Computed values

compound, symmetry, case, method, remark, result
MgSn2Cd2S5, "Imm2, orthorhombic", +0.8% biaxial strain in the (010) plane, PET-OMat-S (machine-learned potential), -, energy difference ΔE with respect to the unstrained lattice 1.072 meV per atom; average in-plane stress (tensile positive) 0.982 GPa
TiTaO4, "Cmmm, orthorhombic", -1% biaxial strain in the (100) plane, SevenNet-0 (machine-learned potential), -, energy difference ΔE with respect to the unstrained lattice 3.166 meV per atom; average in-plane stress (tensile positive) -4.527 GPa
Ca5Ga2As6, "Pbam, orthorhombic", +1.2% biaxial strain in the (100) plane, r2SCAN, -, energy difference ΔE with respect to the unstrained lattice 2.597 meV per atom; average in-plane stress (tensile positive) 1.512 GPa
AlGa3B4N4P4, "P-6m2, hexagonal", "+3% biaxial strain in the (0001) plane, other dimensions held", PET-OMat-S+D3(BJ) (machine-learned potential), -, energy difference ΔE with respect to the unstrained lattice 43.02 meV per atom; average in-plane stress (tensile positive) 14.86 GPa
CsCl-type RuSi, -, +2% biaxial strain in the (001) plane, RPBE, -, energy difference ΔE with respect to the unstrained lattice 15.75 meV per atom; average in-plane stress (tensile positive) 9.691 GPa
SnGeO4, "Pnc2, orthorhombic", +3% biaxial strain in the (001) plane, rigid-ion Morse (force field), -, energy difference ΔE with respect to the unstrained lattice 26.81 meV per atom; average in-plane stress (tensile positive) 13.09 GPa
Fe4Co3Ni, "Cmmm, orthorhombic", +0.75% uniaxial strain along [010], MEAM (force field), -, "energy difference ΔE with respect to the unstrained lattice 0.111 meV per atom; σ (uniaxial, tension positive) 0.399 GPa"
α-WO3, "P4/nmm, tetragonal", -1% biaxial strain in the (100) plane, PW91, doubtful: it includes the strain energy of another functional's geometry, energy difference ΔE with respect to the unstrained lattice 10.80 meV per atom
YB6, "Pm-3m, cubic", +1.5% biaxial strain in the (111) plane, CHGNet 0.3.0 (machine-learned potential), -, energy difference ΔE with respect to the unstrained lattice -0.496 meV per atom; average in-plane stress (tensile positive) 0.491 GPa
CdHgTe2, "R3m, rhombohedral", "+4.5% uniaxial strain along [0001], other dimensions held", PET-OMat-S (machine-learned potential), -, "energy difference ΔE with respect to the unstrained lattice 13.12 meV per atom; σ (uniaxial, tension positive) 2.470 GPa"
BiIn2SbTe6, -, "two-dimensional (2D) nanosheet, -1% uniaxial strain along a shortest lattice vector", PBE, -, "energy difference ΔE with respect to the unstrained lattice 0.506 meV per atom; in-plane uniaxial stress (+ tensile, − compressive) -0.505 N/m"
Li2TiO3, C2/c, "-2.4% biaxial strain in the (001) plane, other dimensions held", PBE, -, energy difference ΔE with respect to the unstrained lattice 10.69 meV per atom; average in-plane stress (tensile positive) -7.919 GPa
Ga6AlN7, "C2/m, monoclinic", "+1% biaxial strain in the (100) plane, other dimensions held", SevenNet-l3i5 (machine-learned potential), -, energy difference ΔE with respect to the unstrained lattice 2.853 meV per atom; average in-plane stress (tensile positive) 4.657 GPa
InP, -, +1% biaxial strain in the (001) plane, GFN1-xTB (tight binding), -, energy difference ΔE with respect to the unstrained lattice 1.261 meV per atom; average in-plane stress (tensile positive) 0.760 GPa
SnMoSe4, P-6m2, -3% biaxial strain in the (0001) plane, rev-vdW-DF2, doubtful, energy difference ΔE with respect to the unstrained lattice 13.65 meV per atom
LaYAl2O6, I-42m, -3.6% uniaxial strain along [100], PET-MAD-S 1.6 (machine-learned potential), -, "energy difference ΔE with respect to the unstrained lattice 14.59 meV per atom; σ (uniaxial, tension positive) -12.68 GPa"
HfZrTi2O8, C222, "+3% uniaxial strain along [010], other dimensions held", r2SCAN, -, "energy difference ΔE with respect to the unstrained lattice 7.613 meV per atom; σ (uniaxial, tension positive) 6.649 GPa"
Fe4CoNi3, "I4/mmm, tetragonal", -1.5% uniaxial strain along [001], MEAM (force field), -, "energy difference ΔE with respect to the unstrained lattice 1.516 meV per atom; σ (uniaxial, tension positive) -2.725 GPa"
Cd2Mn3O8, "C2/m, monoclinic", +3% biaxial strain in the (010) plane, LDA, doubtful, energy difference ΔE with respect to the unstrained lattice 17.71 meV per atom
Ga5AlAs6, "P3m1, trigonal", -2.4% biaxial strain in the (0001) plane, GFN1-xTB (tight binding), -, energy difference ΔE with respect to the unstrained lattice 9.294 meV per atom; average in-plane stress (tensile positive) -2.965 GPa
SrGeMoO6, "P312, trigonal", "-2.25% biaxial strain in the (11-20) plane, other dimensions held", PET-OMAD-S+D3(BJ) (machine-learned potential), -, energy difference ΔE with respect to the unstrained lattice 10.12 meV per atom; average in-plane stress (tensile positive) -5.810 GPa
Hg6ZnSeTe6, "R3m, rhombohedral", -1% biaxial strain in the (0001) plane, PBE, -, energy difference ΔE with respect to the unstrained lattice 1.534 meV per atom; average in-plane stress (tensile positive) -0.659 GPa
rock-salt LiCl, -, +2.4% biaxial strain in the (110) plane, PBEsol, -, energy difference ΔE with respect to the unstrained lattice 3.842 meV per atom; average in-plane stress (tensile positive) 1.685 GPa
InAlPAs, "Pmm2, orthorhombic", +2.4% biaxial strain in the (001) plane, PET-MAD-S 1.6+D3(BJ) (machine-learned potential), -, energy difference ΔE with respect to the unstrained lattice 7.807 meV per atom; average in-plane stress (tensile positive) 2.159 GPa